First-principles data

Compound  Space group  Functional  Enthalpy of mixing ΔH_mix from the Imma end members ZnInAlO4 and ZnGaAlO4 [meV per atom]
Zn2InGaAl2O8  C2/m  DFT-LDA  6.334